Simulation summary

Compound, Case, Functional, Remark, Result
Si(111) with one H on each top Si atom, "etch step I(g) → I (on the site's own Ge), with the surface's Ge-I parted (the first reaction of I• near the Ge-Si back bond of (*Si)GeI3), 1.15 nm² surface cell", rev-vdW-DF2//r2SCAN+rVV10, not checked against measurements; without the halogen atom's spin-orbit coupling, initial-state adsorption energy E_ads (negative values indicate binding) -0.61 eV; E(product) − E(separated reactants) -0.63 eV
α-cristobalite SiO2(101) with 4.9 single silanols per nm², "reaction Y-O-H* + Hf(NMe2)4 → Y-O-Hf(NMe2)3* + HNMe2 (next cycle's ligand exchange; following O-H* + YCp3 → O-Y(C5H5)2* + CpH and then O-Y(C5H5)2* + H2O → O-Y(C5H5)(OH)* + CpH and then O-Y(C5H5)(OH)* + H2O → O-Y(OH)2* + CpH; the grafted Y is bonded to three O and one OH of the surface), 1.63 nm² cell", HSE06-D3(BJ)//r2SCAN+rVV10, "not checked against measurements; a surface group had already gained or lost an atom, unlike in the equation; the reference surface relaxed to a lower form; the starting fragment isn't quite the equation's", "binding energy before reaction (negative if bound) -1.67 eV; reaction energy ΔE, separated reactants → adsorbed products (before desorption) -2.34 eV"